Simulation summary

* bare NiAl (110) substrate, S atom (bonded to 2 Ni and 2 Al of the surface) of reacted COS (split into CO (on Ni) and S (on Al and Ni)), coverage 1.08 per nm²: RPBE ΔSCF on r2SCAN+rVV10 geometries (remark: not checked against measurements; other products may be lower) core-level S 2p3/2 binding-energy shift (relative to S bonded to C in gaseous COS, after adding the adsorbate-free surface's work function) -4.43 eV
* bare CoSi2(111), ending in a Si-Co-Si trilayer, S atom (bonded to C, and to Si of the surface) of intact adsorbed COS, coverage 0.91 per nm²: PBEsol ΔSCF on r2SCAN+rVV10 geometries (remark: not checked against measurements; at best metastable, as a reacted form is lower) core-level S 2p3/2 binding-energy shift (relative to S bonded to C in gaseous COS, after adding the adsorbate-free surface's work function) -3.52 eV
* am-HfO2 with a surface OH concentration of 6.7 per nm², S atom (bonded to H and C, and to Hf of the surface) of intact adsorbed PhSH, coverage 0.84 per nm²: HSE06 ΔSCF on r2SCAN+rVV10 geometries (remark: not checked against measurements; one small patch, and a learned potential made the glass) core-level S 2p3/2 binding-energy shift (relative to S bonded to H and C in gaseous PhSH) -0.63 eV
* adsorbate-free Si(100) with buckled Si-Si dimers in a p(2×2) arrangement, S atom (in F3S; bonded to 3 F, and to Si of the surface) of reacted SF6 (split into F3S (on Si) and 3 × F (on Si)), coverage 0.85 per nm²: PBEsol ΔSCF on r2SCAN+rVV10 geometries (remark: not checked against measurements; other products may be lower; less sure, as electrons probably drifted into a level that the hole pulls down) core-level S 2p3/2 binding-energy shift (relative to S bonded to 6 F in gaseous SF6) -8.34 eV
* hydroxylated monoclinic ZrO2 (-111) facet with 4.5 μ-OH groups per nm², S atom (in C4H9S; bonded to C, and to Zr of the surface; accepting an H bond from O) of reacted BuSH (split into C4H9S (on Zr) and H (on O)), coverage 0.75 per nm²: HSE06 ΔSCF on r2SCAN+rVV10 geometries (remark: not checked against measurements; other products may be lower) core-level S 2p3/2 binding-energy shift (relative to S bonded to H and C in gaseous BuSH) -3.22 eV
* (111) facet of Y2O3 in the bixbyite structure, hydroxylated to 3.1 bridging OH per nm², S atom (in C2H5S; bonded to C, and to 3 Y of the surface) of the adsorbed product of the step OH* + EtSH → SEt* + H2O, coverage 0.52 per nm²: r2SCAN ΔSCF on r2SCAN+rVV10 geometries (remark: not checked against measurements; the product may have lower forms) core-level S 2p3/2 binding-energy shift (relative to S bonded to H and C in gaseous EtSH) -3.48 eV, initial-state part of the S 2p3/2 shift (relative to S bonded to H and C in gaseous EtSH) -1.51 eV, final-state (screening) part of the S 2p3/2 shift (relative to S bonded to H and C in gaseous EtSH) -1.97 eV
* clean (110) surface of tungsten, S atom (bonded to 2 C, and to W of the surface) of intact adsorbed thiophene, coverage 0.88 per nm²: r2SCAN ΔSCF on r2SCAN+rVV10 geometries (remark: not checked against measurements; at best metastable, as a reacted form is lower) core-level S 2p3/2 binding-energy shift (relative to S bonded to 2 C in gaseous thiophene, after adding the adsorbate-free surface's work function) -1.64 eV, initial-state part of the S 2p3/2 shift (relative to S bonded to 2 C in gaseous thiophene, after adding the adsorbate-free surface's work function) 1.53 eV, final-state (screening) part of the S 2p3/2 shift (relative to S bonded to 2 C in gaseous thiophene, after adding the adsorbate-free surface's work function) -3.17 eV
* clean (111) surface of rhodium, S atom (in C4H4S; bonded to C, and to 2 Rh of the surface) of reacted thiophene (rearranged), coverage 1.01 per nm²: PBEsol ΔSCF on r2SCAN+rVV10 geometries (remark: not checked against measurements; other products may be lower) core-level S 2p3/2 binding-energy shift (relative to S bonded to 2 C in gaseous thiophene, after adding the adsorbate-free surface's work function) -2.10 eV
* clean (111) surface of copper, S atom (in F3S, which has no bond to the surface; bonded to 3 F) of reacted SF6 (split into F3S (with no bond to the surface) and 3 × F (on Cu)), coverage 1.14 per nm²: PBEsol ΔSCF on r2SCAN+rVV10 geometries (remark: not checked against measurements; other products may be lower; a charge-transfer final state, so the main line may lie higher) core-level S 2p3/2 binding-energy shift (relative to S bonded to 6 F in gaseous SF6, after adding the adsorbate-free surface's work function) -6.25 eV
* clean (0001) surface of cobalt, S atom (in C4H4S; bonded to C, and to 2 Co of the surface) of reacted thiophene (rearranged), coverage 1.19 per nm²: PBEsol ΔSCF on r2SCAN+rVV10 geometries (remark: not checked against measurements; other products may be lower) core-level S 2p3/2 binding-energy shift (relative to S bonded to 2 C in gaseous thiophene, after adding the adsorbate-free surface's work function) -2.42 eV
* clean (111) surface of aluminum, S atom (bonded to H and C, and to Al of the surface) of intact adsorbed EtSH, coverage 0.91 per nm²: RPBE ΔSCF on r2SCAN+rVV10 geometries (remark: not checked against measurements) core-level S 2p3/2 binding-energy shift (relative to S bonded to H and C in gaseous EtSH, after adding the adsorbate-free surface's work function) -1.35 eV
* surface of dried amorphous SiO2, with exposed Si atoms under strain and 1.4 free OH per square nanometre, S atom (bonded to H and C, and to Si of the surface) of intact adsorbed MeSH, coverage 0.69 per nm²: r2SCAN ΔSCF on r2SCAN+rVV10 geometries (remark: not checked against measurements; one small patch, and a learned potential made the glass; the surface is metastable, as it has a lower form) core-level S 2p3/2 binding-energy shift (relative to S bonded to H and C in gaseous MeSH) 1.73 eV, initial-state part of the S 2p3/2 shift (relative to S bonded to H and C in gaseous MeSH) 2.87 eV, final-state (screening) part of the S 2p3/2 shift (relative to S bonded to H and C in gaseous MeSH) -1.14 eV